Formula; Symmetry; Case; Method; Remark; Result
Mn2FeCo intermetallic; #139; zinc-for-manganese substitution, substituted fraction x = 1/16; DFT (PBEsol); doubtful; "density of states within about 0.4 eV of the Fermi level 1.004 states/eV per atom; spin polarisation near the Fermi level -11.82 %; net spin moment of the cell 9.667 μB; largest spin moment on one atom 2.107 μB"
Hf4CuGa intermetallic; #124; neutral vacant copper site, 24-atom supercell; rev-vdW-DF2; -; density of states within about 0.4 eV of the Fermi level 1.030 states/eV per atom
calcium palladium nickel arsenide (Ca2PdNiAs4); #6; -; HSE06 hybrid DFT; -; density of states within about 0.4 eV of the Fermi level 0.299 states/eV per atom
barium manganese oxide (Ba2MnO4); #139; -; r2SCAN meta-GGA; not the ground state; "density of states within about 0.4 eV of the Fermi level 0.287 states/eV per atom; spin polarisation near the Fermi level 34.62 %; largest spin moment on one atom 2.631 μB"
TiPtNi3Al5 intermetallic; #1; -; r2SCAN meta-GGA; -; density of states within about 0.4 eV of the Fermi level 0.448 states/eV per atom
strontium platinum palladium silicide (Sr2Pt3PdSi4); #115; neutral palladium on the silicon site (site 1 of 3), 30-atom supercell; r2SCAN meta-GGA; -; density of states within about 0.4 eV of the Fermi level 0.480 states/eV per atom
In4N2PAs; P3m1; Ge substituting for P, 1 in 4; DFT (PBEsol); -; density of states within about 0.4 eV of the Fermi level 0.163 states/eV per atom
ZrPt6Al intermetallic; #123; -; r2SCAN meta-GGA; -; density of states within about 0.4 eV of the Fermi level 0.430 states/eV per atom
IrNi6Ag5 intermetallic; #71; -; optPBE-vdW; -; "density of states within about 0.4 eV of the Fermi level 1.287 states/eV per atom; spin polarisation near the Fermi level -20.27 %; largest spin moment on one atom 0.377 μB"
Ti4MoIr3 intermetallic; #69; -; SG4; -; density of states within about 0.4 eV of the Fermi level 0.615 states/eV per atom
scandium indium oxide (Sc6In2O); #225; -; HSE06 hybrid DFT; -; density of states within about 0.4 eV of the Fermi level 0.845 states/eV per atom
SrMg11Pt intermetallic; #12; -; r2SCAN meta-GGA; -; density of states within about 0.4 eV of the Fermi level 0.464 states/eV per atom
ordered Zr1.5Ti1.5Au; #25; -; r2SCAN+D3(BJ)+SOC; -; density of states within about 0.4 eV of the Fermi level 0.987 states/eV per atom
titanium copper antimonide (TiCu2Sb); #123; neutral vacant titanium site, 32-atom supercell; SG4; -; density of states within about 0.4 eV of the Fermi level 0.536 states/eV per atom
MgNiIn5 intermetallic; #123; calcium-for-magnesium substitution, substituted fraction x = 1/4; HSE06 hybrid DFT; -; density of states within about 0.4 eV of the Fermi level 0.353 states/eV per atom
Li2RhGa intermetallic; #216; neutral vacant rhodium site, 32-atom supercell; r2SCAN meta-GGA; -; density of states within about 0.4 eV of the Fermi level 0.326 states/eV per atom
magnesium palladium arsenide (Mg2Pd3As2); #12; neutral palladium on the magnesium site, 28-atom supercell; DFT (PBEsol); -; density of states within about 0.4 eV of the Fermi level 0.393 states/eV per atom
HfCuZn intermetallic; #157; cadmium-for-copper substitution (next to 6 Hf and 3 Zn), substituted fraction x = 1/9; r2SCAN+SOC; -; density of states within about 0.4 eV of the Fermi level 0.538 states/eV per atom
titanium niobium tantalum carbide (TiNb4TaC6); #1; sulfur-for-carbon substitution (next to 3 Nb, 1 Ta and 2 Ti), substituted fraction x = 1/18; HSE06 hybrid DFT; -; density of states within about 0.4 eV of the Fermi level 0.263 states/eV per atom
La14InSn intermetallic; #123; -; HSE06 hybrid DFT; -; density of states within about 0.4 eV of the Fermi level 1.048 states/eV per atom
MnAu3Cu4 intermetallic; #51; zinc-for-manganese substitution, substituted fraction x = 1/4; r2SCAN+rVV10; -; "density of states within about 0.4 eV of the Fermi level 0.319 states/eV per atom; spin polarisation near the Fermi level -10.64 %; net spin moment of the cell 12.9 μB; largest spin moment on one atom 4.218 μB"
CaMg5Sc4 intermetallic; #123; neutral vacant magnesium site (site 3 of 3), 40-atom supercell; HISS; -; density of states within about 0.4 eV of the Fermi level 0.720 states/eV per atom
La5Ru2Au; Fmmm; -; r2SCAN meta-GGA; -; density of states within about 0.4 eV of the Fermi level 0.887 states/eV per atom
Zr3NbC2N2; P-6m2; -; optB88-vdW; -; density of states within about 0.4 eV of the Fermi level 0.312 states/eV per atom
Ca6MgGa intermetallic; #12; lithium-for-gallium substitution, substituted fraction x = 1/4; DFT (PBEsol); -; density of states within about 0.4 eV of the Fermi level 0.946 states/eV per atom
MgTiFe4; F-43m; -; r2SCAN meta-GGA; doubtful; "density of states within about 0.4 eV of the Fermi level 0.793 states/eV per atom; spin polarisation near the Fermi level -48.76 %; largest spin moment on one atom 2.521 μB"
Nb3Ir; Pm-3n; -; MN12-SX; -; density of states within about 0.4 eV of the Fermi level 0.413 states/eV per atom
ZrIr2Zn intermetallic; #225; ruthenium-for-iridium substitution, substituted fraction x = 1/16; HSE06 hybrid DFT; -; density of states within about 0.4 eV of the Fermi level 0.130 states/eV per atom
Ti3Nb2Al2C3; R-3m; neutral Nb vacancy, 40-atom cell; HSE06 hybrid DFT; -; density of states within about 0.4 eV of the Fermi level 0.291 states/eV per atom
molybdenum phosphide (Mo8P5); #6; neutral vacant molybdenum site (site 3 of 8), 26-atom supercell; HSE06 hybrid DFT; -; density of states within about 0.4 eV of the Fermi level 0.465 states/eV per atom
Y3ZrIr8 intermetallic; #8; neutral vacant yttrium site (next to 12 Ir, 1 Y and 3 Zr), 36-atom supercell; r2SCAN meta-GGA; doubtful: the average over energy may be far from the value at the Fermi level itself, and can even change the other way; density of states within about 0.4 eV of the Fermi level 0.742 states/eV per atom
barium strontium tin oxide (Ba4SrSn3O12); #229; neutral vacant oxygen site (next to 1 Sn), 40-atom supercell; MS1; -; density of states within about 0.4 eV of the Fermi level 0.673 states/eV per atom